DFT results

| formula | symmetry | theory | mean atomic volume [Å^3/atom] |
|---|---|---|---|
| NpPt2Si2 | I4/mmm | r2SCAN | 17.4 |
| Nb6OsPt | Pm-3 | r2SCAN | 17.2 |
| KBaBi2O6 | Fm-3m | r2SCAN | 15.6 |
| MgFe2SiN4 | Pmn2_1 | r2SCAN | 11.0 |